Simulation summary

We ran optB86b-vdW on CuO (P42/mmc) (-1.5% biaxial strain in the (001) plane) and found that its density of states within about 0.2 eV of the Fermi energy is 0.575 states/eV per atom and its Fermi velocity averaged over the Fermi surface is 2.862 10⁵ m/s.

When Nb3Ta2N5 (#8) (+1% biaxial strain parallel to (001)) is calculated with GGA-PBE, the distance from Nb to its farthest first-shell neighbor is 2.267 Å and the relative change in the (001) interplanar spacing is -0.578 %.

When Al3In4P3As4 (#160) is calculated with GGA-PBE (remark: doubtful: the gap is so narrow that the bands may be inverted), the electron effective mass m* is 0.04 m_e.

When Mg2SrN2 (#164) is calculated with PET-MAD-S 1.6 (machine-learned potential), the V/N is 14.4 Å³/atom.

When GaNO4 (#154) is calculated with SevenNet-l3i5 (machine-learned potential), the C44 is 31.51 GPa.

We ran r²SCAN on Cr4Na3O8 (#59) and found that its magnetization M is 0.73 μ_B/atom.

We ran HSE on Ca2Co2O5 (Pbam) and found that its magnetization M is 0.44 μ_B/atom.

We ran GGA-PBE on Mo2Co2NiSi4 (P3m1) and found that its density of states within about 0.2 eV of the Fermi energy is 0.497 states/eV per atom.